Simulation summary

Task: estimate the GGA-PBE result for Li2SrGa2 (I4/mmm) (+2% biaxial strain in the (001) plane).
Answer: atomic volume 23.0 Å³ per atom

Task: estimate the DFT-LDA result for V2O5 (Pmmn) (+1% uniaxial strain along [100]).
Answer: longest O–neighbour distance in the first coordination sphere 2.008 Å and mean strain normal to the load axis -0.357 %

Task: estimate the GGA-PBEsol result for tetragonal Zn4ZrSb2As2 (P4/mmm, #123) (+3% biaxial strain in the (001) plane, other dimensions held).
Answer: ⟨dNN⟩ 2.696 Å, shortest bond length from Zn to its first coordination sphere 2.648 Å and longest Zn–neighbour distance in the first coordination sphere 2.866 Å

Task: estimate the GGA-PBE result for monoclinic GdGa3O6 (C2/m, #12).
Answer: E_f -2.17 eV/atom

Task: estimate the GGA-PBE result for TaNbO5 (I4mm).
Answer: atomic volume 19.1 Å³ per atom

Task: estimate the DFT-LDA result for orthorhombic Ag12Sn3Sb (Pmm2, #25) (remark: doubtful: it includes the strain energy of another functional's geometry).
Answer: E_f 0.02 eV/atom

Q: What does optB88-vdW give for orthorhombic ordered FeS0.25Te0.75 (Pmm2, #25) (+2% biaxial strain in the (100) plane) (remark: doubtful)?
A: The magnetic moment is 0.56 μB/atom.

Task: estimate the GGA-PBE result for MgCu2TiO4 (P-6m2) (remark: doubtful).
Answer: magnetic moment 0.05 μB/atom

Task: estimate the GGA-PBE result for monoclinic MgAg2 (C2/c, #15).
Answer: crystal density 7.303 g/cm3, ⟨dNN⟩ 2.870 Å, a 8.670 Å, lattice parameter b 5.161 Å, lattice constant c 6.043 Å and β (conventional cell) 126.1 °

Q: What does PBE+D3(BJ) give for orthorhombic CaMgAsI (Pmm2, #25) (remark: without LO-TO splitting)?
A: The top zone-centre optical mode is 340 cm-1.

Q: What does GGA-PBE give for Er4Ni2C5 (Pmm2)?
A: The atomic volume is 13.8 Å³ per atom.

Task: estimate the MS2 result for rock-salt GaN.
Answer: calculated energy gap 0.82 eV
Measurements on GaN (hexagonal) find a band gap of 3.4 eV (298 K, direct, approximate).

Q: What does PET-OMAD-S (machine-learned potential) give for cubic Si7C (P-43m, #215) (+1% uniaxial strain along [001])?
A: The strain energy is 0.651 meV atom⁻¹ and the longitudinal stress in uniaxial tension (+) or compression (−) is 1.193 GPa.

Task: estimate the GGA-PBEsol result for trigonal Ga2AlPSb2 (P3m1, #156) (+0.75% biaxial strain in the (0001) plane).
Answer: DOS within ~0.2 eV of EF 0.052 states/eV per atom, strain energy 1.020 meV atom⁻¹ and average in-plane stress (σxx + σyy)/2 (tensile > 0) 0.901 GPa

Task: estimate the GLLB-SC result for CaHfO2Se (Amm2) (at 10 GPa).
Answer: calculated energy gap 4.76 eV

Task: estimate the PBE+D3(BJ) result for hexagonal ScB7N8 (P-6m2, #187).
Answer: atomic volume 9.9 Å³ per atom

Task: estimate the MACE-MPA-0 (machine-learned potential) result for orthorhombic MnFeCoNi5 (Pmm2, #25).
Answer: B0 189 GPa

Task: estimate the r²SCAN result for a sheet of As.
Answer: calculated minimum direct energy gap 2.418 eV

Q: What does r²SCAN give for monoclinic Sn8C5Ge3 (Pm, #6) (at 10 GPa)?
A: The atomic volume is 17.4 Å³ per atom.

Q: What does r²SCAN give for rhombohedral W2CGe (R-3m, #166)?
A: The atomic volume is 13.5 Å³ per atom.

Task: estimate the SevenNet-0+D3(BJ) (machine-learned potential) result for trigonal Zn2NCl (P3m1, #156) (+1% biaxial strain in the (0001) plane).
Answer: atomic volume 17.3 Å³ per atom

Task: estimate the PET-OMat-S+D3(BJ) (machine-learned potential) result for rhombohedral BiSbS3 (R3m, #160).
Answer: softest optical mode frequency at q = 0 (negative if unstable) 47.00 cm-1

Task: estimate the PW91 result for cubic Li2HgSn (F-43m, #216).
Answer: E_f -0.34 eV/atom

Q: What does PET-MAD-S 1.6 (machine-learned potential) give for trigonal Cd2HgSeTe2 (P3m1, #156) (-0.75% biaxial strain in the (0001) plane)?
A: The strain energy is 0.850 meV atom⁻¹ and the average in-plane stress (σxx + σyy)/2 (tensile > 0) is -0.539 GPa.

Task: estimate the PBE+U result for tetragonal CuCrTaO4 (P4122, #91).
Answer: magnetic moment 0.00 μB/atom

Task: estimate the GFN1-xTB (tight binding) result for orthorhombic CoNi3Si8 (Cmmm, #65) (+4.5% uniaxial strain along [010], other dimensions held).
Answer: strain energy 9.123 meV atom⁻¹ and longitudinal stress in uniaxial tension (+) or compression (−) 3.836 GPa

Task: estimate the GGA-PBE result for a nanosheet of Ga2SeTe2.
Answer: DOS within ~0.2 eV of EF 0.417 states/eV per atom

Q: What does PBE+D3(BJ) give for Hf2Se3Te (P-3m1) (P-3m1 order with 12% unlike pairs)?
A: The crystal density is 7.893 g/cm3, the ⟨dNN⟩ is 2.699 Å, the a is 3.749 Å and the lattice constant c is 24.94 Å.

Q: What does r2SCAN+rVV10 give for InGaO2 (P4mm)?
A: The crystal density is 5.757 g/cm3, the ⟨dNN⟩ is 2.022 Å, the a is 3.670 Å, the lattice constant c is 4.637 Å and the In-site bond length averaged over the 4 nearest neighbours is 2.262 Å.

Task: estimate the EAM (force field) result for orthorhombic TiAl3 (Pmm2, #25).
Answer: atomic volume 16.8 Å³ per atom

Q: What does PBEsol+D3(BJ) give for trigonal In2AlN2As (P3m1, #156)?
A: The DOS within ~0.2 eV of EF is 0.201 states/eV per atom.

Q: What does MACE-MPA-0 (machine-learned potential) give for tetragonal TaZr2W4Al (P4/mmm, #123)?
A: The atomic volume is 17.6 Å³ per atom.